First-principles data

Compound	Space group	Case	Theory	Result
Cu2Ga2STe3	Pc	P1 order with 42% unlike pairs	HSE06	density 5.622 g/cm³; mean distance to the nearest neighbour 2.458 Å; lattice constant a 7.185 Å; lattice constant b 8.335 Å; lattice constant c 7.092 Å; β of the conventional cell 108.6 °
ordered Mg0.5Hg0.5Se0.25Te0.75	R3m	-	r²SCAN	density 5.739 g/cm³; mean distance to the nearest neighbour 2.731 Å; lattice constant a 4.555 Å; lattice constant c 44.04 Å; mean distance from the Mg site to its 4 nearest neighbours 2.756 Å
Pb3SeTe2	I4/mmm	-	r²SCAN	density 7.982 g/cm³; mean distance to the nearest neighbour 3.149 Å; lattice constant a 4.547 Å; lattice constant c 19.23 Å; mean distance from the Pb site to its 6 nearest neighbours 3.214 Å
Li3AcSb2	P-3m1	-	PBEsol	density 5.736 g/cm³; mean distance to the nearest neighbour 2.896 Å; lattice constant a 4.657 Å; lattice constant c 7.574 Å; mean distance from the Sb site to its 4 nearest neighbours 2.796 Å
Y4CGa2	I4/mmm	-	r²SCAN	density 4.995 g/cm³; mean distance to the nearest neighbour 2.568 Å; lattice constant a 4.885 Å; lattice constant c 14.13 Å; mean distance from the Ga site to its 9 nearest neighbours 3.214 Å
Ba3Zn2O5	Immm	-	r²SCAN	density 6.132 g/cm³; mean distance to the nearest neighbour 2.231 Å; lattice constant a 3.728 Å; lattice constant b 4.226 Å; lattice constant c 21.41 Å; mean distance from the Zn site to its 4 nearest neighbours 2.055 Å
LaFeIrSi2	F222	F222-type ordering	r²SCAN	density 8.652 g/cm³; mean distance to the nearest neighbour 2.479 Å; lattice constant a 5.792 Å; lattice constant b 10.12 Å; lattice constant c 17.40 Å
Pb3CdTe4	R-3m	-	PBEsol	density 8.154 g/cm³; mean distance to the nearest neighbour 3.141 Å; lattice constant a 4.481 Å; lattice constant c 43.72 Å; mean distance from the Te site to its 6 nearest neighbours 3.166 Å
ordered CuS0.5Te0.5	R3m	-	r²SCAN	density 5.767 g/cm³; mean distance to the nearest neighbour 2.322 Å; lattice constant a 3.779 Å; lattice constant c 60.09 Å; mean distance from the Cu site to its 4 nearest neighbours 2.397 Å
CrRh2S4	Fd-3m	-	r²SCAN	density 5.188 g/cm³; mean distance to the nearest neighbour 2.364 Å; lattice constant a 9.961 Å; mean distance from the Cr site to its 4 nearest neighbours 2.357 Å
MnRuCo3Ni3	Amm2	-	PBEsol	density 9.709 g/cm³; mean distance to the nearest neighbour 2.456 Å; lattice constant a 3.567 Å; lattice constant b 6.996 Å; lattice constant c 6.977 Å; mean distance from the Ru site to its 12 nearest neighbours 2.488 Å
MnNi6In	P4/mmm	-	PBEsol	density 9.321 g/cm³; mean distance to the nearest neighbour 2.483 Å; lattice constant a 5.120 Å; lattice constant c 3.548 Å; mean distance from the In site to its 12 nearest neighbours 2.584 Å
MgCd3Zn2S6	P3m1	-	PBEsol	density 4.205 g/cm³; mean distance to the nearest neighbour 2.420 Å; lattice constant a 3.981 Å; lattice constant c 19.69 Å; mean distance from the S site to its 4 nearest neighbours 2.448 Å
BaPrAlO4	I4mm	-	PBEsol	density 6.744 g/cm³; mean distance to the nearest neighbour 2.104 Å; lattice constant a 3.795 Å; lattice constant c 12.62 Å; mean distance from the Pr site to its 9 nearest neighbours 2.578 Å
GeNH6F	R3m	-	HSE06+D3	density 1.974 g/cm³; mean distance to the nearest neighbour 1.319 Å; lattice constant a 4.578 Å; lattice constant c 15.53 Å; mean distance from the Ge site to its 3 nearest neighbours 1.510 Å
ordered Mg0.5Zn0.5S0.75Te0.25	R3m	-	PBEsol	density 3.628 g/cm³; mean distance to the nearest neighbour 2.405 Å; lattice constant a 3.996 Å; lattice constant c 40.04 Å; mean distance from the Zn site to its 4 nearest neighbours 2.384 Å
Hf2ZrSnS8	C2/m	-	r2SCAN+D3(BJ)	density 5.025 g/cm³; mean distance to the nearest neighbour 2.545 Å; lattice constant a 11.80 Å; lattice constant b 14.61 Å; lattice constant c 8.634 Å; β of the conventional cell 133.0 °
Rb2KAg3Bi2	R-3m	-	r²SCAN	density 5.739 g/cm³; mean distance to the nearest neighbour 3.187 Å; lattice constant a 6.401 Å; lattice constant c 23.28 Å; mean distance from the Ag site to its 2 nearest neighbours 2.805 Å
Hg5Zn2Se3Te4	R3m	-	r²SCAN	density 7.212 g/cm³; mean distance to the nearest neighbour 2.671 Å; lattice constant a 4.438 Å; lattice constant c 76.16 Å; mean distance from the Hg site to its 4 nearest neighbours 2.748 Å
CdHgZnTe3	P3m1	-	PBEsol	density 6.544 g/cm³; mean distance to the nearest neighbour 2.724 Å; lattice constant a 4.494 Å; lattice constant c 11.04 Å; mean distance from the Te site to its 4 nearest neighbours 2.757 Å
V2Ni2Au	P4/mbm	-	PBEsol	density 10.91 g/cm³; mean distance to the nearest neighbour 2.455 Å; lattice constant a 6.947 Å; lattice constant c 2.626 Å; mean distance from the V site to its 6 nearest neighbours 2.437 Å
Ba2AlO4	I4/mmm	-	r²SCAN	density 5.927 g/cm³; mean distance to the nearest neighbour 2.162 Å; lattice constant a 3.942 Å; lattice constant c 13.18 Å; mean distance from the Al site to its 6 nearest neighbours 1.952 Å
ScGa2Sb3As6	P3m1	-	r2SCAN+D3(BJ)	density 4.850 g/cm³; mean distance to the nearest neighbour 2.574 Å; lattice constant a 3.986 Å; lattice constant c 24.86 Å; mean distance from the Sc site to its 4 nearest neighbours 2.593 Å
GeCN2	P63/mmc	-	r²SCAN	density 3.474 g/cm³; mean distance to the nearest neighbour 1.522 Å; lattice constant a 3.566 Å; lattice constant c 9.778 Å; mean distance from the Ge site to its 6 nearest neighbours 2.389 Å